DFT results

We ran rev-vdW-DF2 on the band of the Al-O stretch of OH bonded to Al (mixed with the motion of the slab's own bonds; one mode per cell) at the reacting site before the step O-H* + SiMe3(NMe2) → O-SiMe3* + HNMe2 on a-Al2O3 surface at a coverage of 7.2 OH/nm² (simulation cell of 1.1 nm²) (remark: not checked against measurements; one small patch, and a learned potential made the glass) and found that its infrared intensity per cell for polarization perpendicular to the surface is 27 km/mol. We ran rev-vdW-DF2 on the band of the wag of SiH2 bonded to two Si (mixed with the bend of SiH bonded to Cl and two Si; one mode per cell) at the reacting site before the step Cl* + H* → HCl(g) (with one atom from each of two neighbouring top atoms that aren't dimerised (SiH-Cl and SiH-H); each site atom also has an outer H) on otherwise H-covered Si(001)-2×1 (2.4 nm² cell) (remark: not checked against measurements) and found that its infrared intensity per cell for polarization perpendicular to the surface is 0.0 km/mol. We ran rev-vdW-DF2 on the band of the rock of CH3 bonded to N (the 3rd highest in wavenumber of 5 such; 2 modes per cell) at the reacting site after the step O-H* + SiMe2(NMe2)2 → O-SiMe(NMe2)2* + CH4 on low-cristobalite SiO2(101) (single-silanol coverage: 4.9 nm⁻²) (simulation cell of 1.6 nm²) (remark: not checked against measurements; the product may have lower forms) and found that its infrared intensity per cell for polarization perpendicular to the surface is 8.9 km/mol. We ran PBEsol on the band of the antisymmetric C-H stretch of CH2 bonded to C and S (mixed with the antisymmetric C-H stretch of CH3 bonded to C; one mode per cell) at the reacting site after the step EtSH → SEt* + H* (EtSH dissociates at a bond to H) on adsorbate-free Mo(110) (simulation cell of 1.1 nm²) (remark: not checked against measurements; the product may have lower forms) and found that its infrared intensity per cell for polarization perpendicular to the surface is 0.6 km/mol.